DFT results

Crystal, Symmetry, Functional, Remark, Energy of mixing from FeS and CoS in the P4/nmm structure [meV/atom]
iron cobalt sulfide FeCoS₂, P4̄m2, RPA@PBEsol, doubtful: it includes the strain energy of another functional's geometry, -35.89